DFT results

At the DFT-r2SCAN level, Mg_C in zincblende SiC (neutral, Mg relaxed off the site, like an interstitial beside a vacancy) shows a distance from Mg to C (the 3 nearest C among the neighbors of Mg and of its starting site) of 2.11 Å, a stretching force constant between Mg and C (the 3 nearest C among the neighbors of Mg and of its starting site) of 5.3 eV/Å², a distance from Mg to Si (the 3 nearest Si among the neighbors of Mg and of its starting site) of 2.27 Å, a stretching force constant between Mg and Si (the 3 nearest Si among the neighbors of Mg and of its starting site) of 11.7 eV/Å², a distance from Mg to Si (the 4th nearest Si among the neighbors of Mg and of its starting site) of 2.76 Å and a stretching force constant between Mg and Si (the 4th nearest Si among the neighbors of Mg and of its starting site) of 2.1 eV/Å².